With PW91, we obtain for aluminum orthoniobate [P2/c] a calculated VBM–CBM gap of 3.28 eV.